hexagonal NaSnP (P63mc, No. 186) / DFT (PBEsol) / compression modulus: 33 GPa
Co3Cu3Sn2 (R-3m) / MACE-MPA-0 (machine-learned potential) / compression modulus: 149 GPa
monoclinic NaZrAl4 (Pm, No. 6) / PET-MAD-S 1.6 (machine-learned potential) / compression modulus: 67 GPa
orthorhombic SnTiSi2O8 (Pmmm, No. 47) / rigid-ion Morse (force field) / compression modulus: 262 GPa